Computed values

[r2SCAN meta-GGA] PdAuF5 [P-1], at 300 K: median speed of the phonons responsible for heat conduction along the hardest heat-flow direction = 1.2 km s⁻¹, median τ_ph (heat carriers, lowest-κ direction) = 4.1 ps